[DFT-PBEsol] Mo2WB6 (R-3m) (remark: doubtful: the cell and its end members may not have kept one structure): energy of mixing from MoB2 and WB2 in the P6/mmm structure = -13.94 meV/atom